Compound & Space group & Case & Functional & Remark & Surface energy per unit area [J/m2] \\
\hline
Zr3Co3CuSnBi2 & Imm2 & (101) surface, no spin & r2SCAN+rVV10 & may be polar & 1.80 \\
KBaBi & P63/mmc & (11-24) facet & r²SCAN & - & 0.38 \\
Bi2Sb & P-3m1 & (02-21) facet & r2SCAN+rVV10 & perhaps lowered by a distortion & 0.47 \\
Au3AsS3 & P-43m & (100) facet & r2SCAN+rVV10 & - & 0.32 \\
NiAs-type magnesium telluride & - & (11-24) facet & r2SCAN+rVV10 & - & 0.54 \\
germanium disulfide & I-42d & (110) facet & r²SCAN & - & 0.49 \\
Zn4SbTe2I & I-42m & (101) facet & r²SCAN & may be polar & 0.40 \\
Mg3Hf2TiPt6 & I4/mmm & (101) surface & r²SCAN & - & 1.51 \\
Be6B2S & Immm & (011) facet & r²SCAN & - & 1.02 \\
anti-ThCr2Si2-type La2BiO2 & - & (105) facet & r²SCAN & perhaps lowered by a distortion & 0.81 \\
MgGe3P2 & I-4m2 & (103) facet & r²SCAN & - & 0.85 \\
Ge3W4Te8I6 & P312 & (11-24) facet & r2SCAN+rVV10 & perhaps lowered by a distortion & 0.44 \\